Calculated properties

According to r²SCAN, a free-standing (0001) nanofilm (thickness 0.88 nm) of NbSi2 (P6222, no. 180) (4 ML thick) (remark: this method missed its lab check on elements' work functions) has a work function of 3.99 eV.

At the PBE0-D3(BJ)//ωB97X-D3(BJ) level, the gas-phase dissociative ionization e⁻ + PMe2(OSiMe3) → PMe(OSiMe3)⁺ + CH3 + 2 e⁻ (remark: not checked against measurements) shows a thermochemical threshold energy at 0 K of 9.85 eV.

According to harmonic transition-state theory on rev-vdW-DF2, the reaction CHCHCHCHC* + O* → CCHCHCHC* + OH* on the Ru(10-11) surface (remark: this method missed its lab check on barriers) has a log10 of the forward rate constant in s⁻¹ (200 °C, per site at unit coverages) of 0.1, a log10 of the forward rate constant in s⁻¹ (300 °C, per site at unit coverages) of 2.4, a log10 of the forward rate constant in s⁻¹ (400 °C, per site at unit coverages) of 4.0 and a log10 of the backward rate constant in s⁻¹ (300 °C, per site at unit coverages) of 4.6.

According to ωB97M-V/SMD//B3LYP-D4, the first transition state in the aqueous cleavage of the Si-N bond of SiF3-NHSiH3 (a cluster model of silicon nitride) by F⁻ (1 further explicit water, etchant at 1 mol/L, associative path; at this point: Si-F forms) has a Si-N Wiberg bond order (bond to the leaving group) of 0.86, an intrinsic atomic orbital charge on the central Si of 2.06 e, an intrinsic atomic orbital charge on the leaving N of -1.24 e and a Si-F Wiberg bond order (forming bond) of 0.06.

At the r²SCAN level, a Ga atom (neighbours O at 1.84, 1.86, 1.86 and 1.90 Å; nearest metal Ga at 3.04 Å; 5.3 Å from the defect) at an O vacancy holding one H (charge 0; as H on metal; the missing O was bonded to 3 Ga; nearest metals Ga at 1.8 Å, Ga at 1.8 Å, Ga at 2.4 Å, Ga at 3.4 Å and Ga at 3.5 Å) in indium gallium oxide (amorphous, 1 In per 5 Ga) (remark: a learned potential made the glass; this form is never the stable one in HSE06) shows a net s spin on the atom (in its PAW sphere) of 0.005 electrons, a net p spin on the atom (in its PAW sphere) of 0.006 electrons and a net d spin on the atom (in its PAW sphere) of 0.001 electrons.

At the r²SCAN with HSE06 band edges level, N in an interstitial position in MgAl2O4 spinel (Fd-3m, no. 227) (remark: a lower state may be missing; an unsure finite-size correction; the host's gap may be too narrow) shows a transition level above valence band (+3/+1) of 1.39 eV, a transition level below conduction band (+3/+1) of 5.79 eV, a transition level above valence band (-1/-3) of 5.92 eV and a transition level below conduction band (-1/-3) of 1.27 eV.

According to PBE0-D3(BJ), gaseous CpH has a shortest C-H distance of 1.080 Å, a longest C-H distance of 1.10 Å, a shortest C-C distance of 1.340 Å and a longest C-C distance of 1.49 Å.

According to B3LYP-D4/C-PCM with no outer waters, the [MoO3(C2H4NO2)(C2H5NO2)]⁻ anion in water (distorted octahedral, singlet, ligand bound by 1 amine N and 2 carboxyl O, protonated at amine N; ligand, in any protonation state: glycinate) has a N-H bond length of the most positive H of 1.027 Å, a zero-point energy of 425.5 kJ/mol and a coordination number of Mo of 6.

At the LAK on r²SCAN geometries level, an O atom (bonded to 1 Ga and 3 Zn; 3.16 Å from the defect) at interstitial H (charge -1; as a hydroxyl; nearest metals Zn at 2.4 Å, Zn at 2.5 Å, In at 2.7 Å, In at 2.8 Å and Ga at 3.2 Å) in melt-quenched amorphous InGaZnO4 (quench rate 270 K/ps) (remark: such values missed their lab check; a learned potential made the glass; metals trap two of the electrons, and in HSE06 such forms are almost never as stable as charge +1) shows a quadrupole coupling C_Q of ¹⁷O of 1.72 MHz.

According to ωB97X-D3(BJ), gaseous W(CO)(NH3)⁻ (quartet, anion of: ammine(carbonyl)tungsten) has a Hirshfeld charge on the W atom of -0.45 e, a Hirshfeld charge on the carbonyl ligand of -0.50 e, a Hirshfeld charge on the ammine ligand of -0.05 e, a Hirshfeld spin population on the W atom of 3.08, a Hirshfeld spin population on the carbonyl ligand of 0.08 and a Hirshfeld spin population on the ammine ligand of -0.16.

According to LAK on r²SCAN geometries, an O atom (neighbours Zn at 1.95 Å (which has 4 O), Zn at 1.98 Å (4 O), Zn at 2.02 Å (4 O), Zn at 2.03 Å (4 O); 2.31 Å from the defect) at interstitial H (charge 0; as H on metal; nearest metals Zn at 1.7 Å, Zn at 1.7 Å, Zn at 2.4 Å, Zn at 2.7 Å and Zn at 2.8 Å) in amorphous In-Zn oxide (In:Zn = 1:5) (remark: a learned potential made the glass; this form is never the stable one in HSE06) has a net s spin on the atom (in its PAW sphere) of 0.006 electrons and a net p spin on the atom (in its PAW sphere) of 0.149 electrons.

According to PBEsol on r²SCAN geometries, C in an interstitial site at the coherent twin boundary with (112) twin plane in W (Im-3m, no. 229) (remark: not checked against measurements; may not be converged with the cell's size) has a segregation energy (on the lowest site in the fault, negative if bound) of -1.975 eV.

According to scalar-relativistic r²SCAN, an isolated neutral Ne–Co atom pair (energetically most favorable electronic state identified) has an energy of the next electron configuration found above the lowest (0.5 Å apart) of 0.82 eV, an energy of the next electron configuration found above the lowest (0.6 Å apart) of 0.02 eV, an energy of the next electron configuration found above the lowest (0.7 Å apart) of 0.12 eV, an energy of the next electron configuration found above the lowest (0.8 Å apart) of 0.41 eV, an energy of the next electron configuration found above the lowest (1.1 Å apart) of 0.37 eV and an energy of the next electron configuration found above the lowest (1.2 Å apart) of 0.07 eV.

According to r²SCAN+rVV10, H2S adsorbed on GaN(0001), with H on three in four of the top Ga atoms (intact molecule, surface coverage 0.95 nm^-2) (remark: not checked against measurements; the slab has an unscreened polarization field) has an adsorption energy (negative if bound) of -1.27 eV.

At the r²SCAN+rVV10 level, the reaction Al-O + HF → Al-F + H-O of one molecule with one Al-O bond in vitreous Zr2Al2O7 (reaction at Al in 6-fold O coordination, cleaving a representative 1.85 Å bond to O that is linked to 2 Al and 1 Zr at 111° and 114° to the cleaved bond) (remark: a learned potential made the glass; other bonds change too; the molecule falls apart with no barrier; the attacked bond doesn't fully break) shows a zero-point correction to the reaction energy (from the free gas and the empty glass) of 0.12 eV.

According to ωB97X-D3(BJ), the gas-phase protolysis Ir(acac)(CO)2 + CH3OH → Ir(CH3O)(CO)2 + Hacac (Hacac: acetylacetone (enol), acac: acetylacetonate) has a Ir-O distance (new bond in the first product) of 1.88 Å, a Ir-O Mayer bond order (new bond in the first product) of 0.92, a Hirshfeld charge on the Ir in the first product of 0.15 e, a H-O distance (new bond in the second product) of 1.01 Å and a H-O Mayer bond order (new bond in the second product) of 0.86.